DFT results

r2SCAN gives Al at the Σ19 (116)[1-10] symmetric tilt grain boundary in bcc Mo (solute at its minimum-energy site, area per solute 0.61 nm²) a nearest Mo neighbor distance of the Al solute of 2.57 Å, an Al solute charge from Bader analysis of 1.18 e and a site volume of the Al solute from Voronoi tessellation of 14.4 Å3.